First-principles data

We ran rev-vdW-DF2 on the band of the bend of OH bonded to Si (mixed with the Si-O stretch of OH bonded to Si; motion of the slab's own bonds; the highest in wavenumber of 3 such; one mode per cell) at the reacting site after the step Ta-O-H* + HfCl4 → Ta-O-HfCl3* + HCl (earlier: TaCl5 binds at O-H and loses Cl as HCl, then H2O replaces the grafted group's Cl with OH, releasing HCl (four times)) on α-cristobalite SiO$_2$(101) surface with 4.9 single silanol groups per nm² (A$_{cell}$ = 1.6 nm²) (remark: not checked against measurements; the product may have lower forms) and found that its infrared intensity per cell for polarization perpendicular to the surface is 120 km/mol.